sphalerite-type AlN with Sc occupying 58.3% of the cation sublattice, stress-free, one quasi-random Sc28Al20N48 cell by r2SCAN+rVV10 → cell parameter a 4.655 angstrom
appearance of H⁺ from gaseous H2O2 under electron impact (co-products: HO2 + 2 e⁻), parent molecule: hydrogen peroxide by PBE0-D3(BJ)//ωB97X-D3(BJ) → thermochemical reaction threshold ΔE(0 K) 17.05 eV
Ru(acac)3 adsorbed on Mo(110), with half a layer of O in threefold hollows (2×1), coverage 0.55 per nm², intact by rev-vdW-DF2 (remark: partly dissociated, with a bond stretched by over 18%) → minimum Ru-O distance between adsorbate Ru and surface O 2.08 angstrom
RhTe in P63/mmc by GGA-PBEsol (remark: not checked against measurements) → ρ₀λ product along a (constant mean free path approximation) 11.2 ×10⁻¹⁶ Ω m², ρ₀λ product along c (constant mean free path approximation) 7.77 ×10⁻¹⁶ Ω m², direction-averaged ρ₀λ product (constant mean free path approximation) 9.77 ×10⁻¹⁶ Ω m²
gaseous BMe2(NSi2H6), name: (disilylamino)dimethylborane by binary-encounter-Bethe (BEB) theory on Hartree-Fock orbitals with an ωB97M-V threshold (remark: not checked against measurements) → total electron ionization (EI) cross-section maximum 17.2 Å², electron energy at the ionization cross section maximum 70 eV
reaction Ti(CH3CH(CH3)O)* + H* → Ti* + CH3CH(CH3)OH* on Al-terminated γ-TiAl(110) by RPBE//rev-vdW-DF2 (remark: the saddle is only one stage's, and another may be higher; DFT didn't follow the whole path) → activation energy relative to the separately adsorbed reactants 1.88 eV
amorphous Ga2O3, O atom (bonded to 3 Ga; 3.90 Å from the defect) at an O vacancy (charge +2; the missing O was bonded to 3 Ga; nearest metals Ga at 2.3 Å, Ga at 2.4 Å, Ga at 2.7 Å, Ga at 3.0 Å and Ga at 3.3 Å) by r²SCAN (remark: not checked against measurements; a learned potential made the glass; without the cell's charged background, about 0.2 eV higher per unit of positive charge; with the core hole its sign may differ) → initial-state O 1s core-level binding energy shift relative to the O average in the defect-free film -0.30 eV, initial-state O 1s core-level shift (CLS) from the same atom's binding energy in the pristine structure -0.41 eV
hydroxylated α-Al2O3(0001) with 15.3 bridging OH/nm², after adsorption of 0.7 HCl/nm², 1.37 nm² cell by r2SCAN+rVV10 → mean Bader charge (added Cl held by hydrogen bonds alone) -0.75 e
quartz (silica) in P3221, no. 154, H interstitial defect neighboring Si-site B, charge 0 by r²SCAN → q_Bader(Si) averaged over 2 atoms 4.1 Å from the defect center 3.23 e, Q_O (Bader, single atom at r = 4.2 Å from the defect centre) -1.61 e, Q_O (Bader, single atom at r = 5.2 Å from the defect centre) -1.61 e
a-Si3N4 with 4.3 NH2/nm² and 4.3 NH/nm², reaction [C5H7O2]* + MoCl5 → Cl* + [C5H7O2]MoCl4 at a full inhibitor layer of acetylacetone (enol) (bound by Hacac + NH2* → C5H7O2* + NH3; 3.4 per nm²), less one molecule per cell,, 1.16 nm² cell by HSE06-D3(BJ)//r2SCAN+rVV10 (remark: not checked against measurements; its edge-sharing tetrahedra may be unusually reactive; one patch of a glass that a learned potential made; the slab has a lower form) → apparent barrier (transition state vs. separated reactants) 2.02 eV, activation barrier from the adsorbed state 3.43 eV, E(adsorbed products) − E(separated reactants) -0.28 eV, reaction energy to the fully separated products, referenced to the separated reactants -0.56 eV
rutile phase of TiO2, (001) film strained 50% of the way to the lattice of WO2, space group I-4 by DD-PBE0 on r2SCAN+rVV10 geometries (remark: not checked against measurements) → calculated energy band gap 3.30 eV
appearance of O⁺ from gaseous WO2(OH) under electron impact (co-products: WO(OH) + 2 e⁻) by ωB97M-V//ωB97X-D3(BJ) (remark: not checked against measurements) → thermochemical reaction threshold ΔE(0 K) 20.90 eV
MoCl4* on the Si-terminated hexagonal MoSi2(10-11) surface by detailed balance with unit sticking on rev-vdW-DF2 (remark: this method missed its lab check on binding energies; the surface itself rearranges; some starts fell apart, so it may be short-lived) → log10 of the rate constant for desorption in s⁻¹ at 200 °C -7.9, log10 of the rate constant for desorption in s⁻¹ at 300 °C -3.4, log10 of the rate constant for desorption in s⁻¹ at 400 °C -0.3
amorphous HfO2 with 6.7 OH per nm², MoCl5 adsorbed on a full inhibitor layer of butanethiol (bound by BuSH + OH* → C4H9S* + H2O; 3.3 per nm²), 1.19 nm² cell by rev-vdW-DF2//r2SCAN+rVV10 (remark: not checked against measurements; includes a rearrangement of the surface; one patch of a glass that a learned potential made) → molecular adsorption energy (negative if bound) -1.40 eV
elementary step Ta(CH3)3Cl2* + AlI3* → Ta(CH3)3Cl* + AlClI3* on Al-terminated Al3Ta(110) by harmonic transition-state theory on r2SCAN+rVV10//rev-vdW-DF2 (remark: the same calculation in rev-vdW-DF2 missed its lab check on barriers; an adsorbed state has a lower form, perhaps behind a barrier; no saddle was found on the path; further bonds break past the saddle) → log10(kf/s⁻¹) at 200 °C, per site at unit coverages 7.6, log10(kf/s⁻¹) at 300 °C, per site at unit coverages 9.0, log10(kf/s⁻¹) at 400 °C, per site at unit coverages 9.9
a-InZnO (In:Zn = 1:3), O atom (of a hydroxyl; neighbours Zn at 1.98 Å (which has 4 O), Zn at 2.09 Å (4 O), Zn at 2.13 Å (5 O); H at 1.026 Å; 1.03 Å from the defect) at interstitial H (charge +1; as a hydroxyl; nearest metals Zn at 2.3 Å, Zn at 2.3 Å, Zn at 2.5 Å, Zn at 2.5 Å and In at 2.6 Å) by r2SCAN with half a core hole (remark: such values missed their lab check; a learned potential made the glass) → O K-edge absorption onset shift relative to the same atom without the defect 1.93 eV, change in oxygen K-edge X-ray absorption centroid energy from that of the same atom without the defect 1.38 eV
amorphous oxide with a metal composition of In:Ga:Zn = 4:2:3, O atom (bonded to 2 In, 1 Ga and 1 Zn at 1.84 to 2.23 Å), defect-free, quenched sample 6 by HSE06 on r2SCAN geometries (remark: such values missed their lab check; a learned potential made the glass) → ¹⁷O quadrupolar coupling constant C_Q -3.44 MHz
amorphous oxide with a metal composition of In:Ga:Zn = 2:3:1, O atom (bonded to 2 In and 2 Zn; 3.19 Å from the defect) at an O vacancy holding two H (charge 0; as two H on metals; the missing O was bonded to 2 In, 1 Ga and 1 Zn; nearest metals In at 1.8 Å, Ga at 2.1 Å, Zn at 2.4 Å, In at 2.4 Å and In at 3.4 Å) by r²SCAN (remark: not checked against measurements; a learned potential made the glass; with the core hole its sign may differ) → initial-state O 1s core-level binding energy shift relative to the O average in the defect-free film 0.48 eV, initial-state O 1s core-level shift (CLS) from the same atom's binding energy in the pristine structure 0.15 eV
bilayer-stepped 4H-SiC(0001), otherwise H-saturated, reaction C2H2(g) → C2H2* (addition to dangling bonds; one C atom bonds to each site) at two neighbouring atoms of a step's edge (bare C and bare C), 2.62 nm² cell by r2SCAN+rVV10 (remark: not checked against measurements) → adsorption energy prior to reaction, negative for binding -0.20 eV, reaction energy with the separated reactants as the zero of energy, to the product -3.97 eV
a CuInP2S6-type monolayer of CuInP2Se6, relaxed from a polar start, dipole pointing up by PBEsol with spin-orbit coupling (remark: not checked against measurements) → valence band edge Ev at the zone centre relative to the vacuum above the top surface -5.308 eV, energy of the conduction band bottom at the zone centre with the top-side vacuum level set to zero -4.362 eV
gas-phase dissociative ionization e⁻ + C2H3F → CHF=CH + H⁺ + 2 e⁻, parent molecule: fluoroethylene by r2SCAN-D4//ωB97X-D3(BJ) → thermochemical reaction threshold ΔE(0 K) 18.29 eV
*SiH3Br → *SiH2Br + *H on C54-TiSi2(111) (Si-terminated) by r2SCAN+rVV10//rev-vdW-DF2 (remark: not checked against measurements; a pose with a barely broken bond is lower) → reaction energy at infinite separation of the adsorbed species -0.62 eV
wurtzite ZnO in P63mc, Nb on Zn's site, charge +3, no free-carrier scattering, 1e20 defects/cm³ by r2SCAN + T-matrix and Boltzmann transport (remark: this method missed its lab check on dopants that give free carriers; the defect's scattering is probably a little low; the change in the bonds probably reaches beyond the atoms calculated) → average inverse relaxation time for phonon-defect scattering at 1.5 THz (force-constant change ΔK only) 20 ns⁻¹, average inverse relaxation time for phonon-defect scattering at 2 THz (force-constant change ΔK only) 63 ns⁻¹, average inverse relaxation time for phonon-defect scattering at 3 THz (force-constant change ΔK only) 110 ns⁻¹, average inverse relaxation time for phonon-defect scattering at 4 THz (force-constant change ΔK only) 100 ns⁻¹
Al(acac)I* → AlI* + acac* on the Al/Co-terminated CoAl(110) surface, acac: acetylacetonate by r2SCAN+rVV10//rev-vdW-DF2 (remark: the same calculation in rev-vdW-DF2 missed its lab check; a pose with a barely broken bond is lower; the saddle has no imaginary mode on a rigid slab; DFT didn't follow the whole path; the slab's lower magnetic state isn't used) → forward barrier Ea,fwd, referenced to the adsorbed reactant 0.95 eV